PBEsol gives a Nb atom occupying a Sn lattice site (NbSn) in MgGa₂SnN₄ (I4̄2m) (1 in every 4 substituted) an energy of substitution of -1.36 eV.
PBEsol gives a Br atom occupying an At lattice site (BrAt) (2-fold site) in a sheet of LaAt₃ (1 in every 24 substituted) an energy of substitution of -0.91 eV.